Computed values

We ran r2SCAN on monoclinic NaAg3O4 (space group P21/c) and found that its net magnetization is 0.00 Bohr magnetons per atom. We ran r2SCAN on C49 ZrSi2 and found that its net magnetization is 0.00 Bohr magnetons per atom.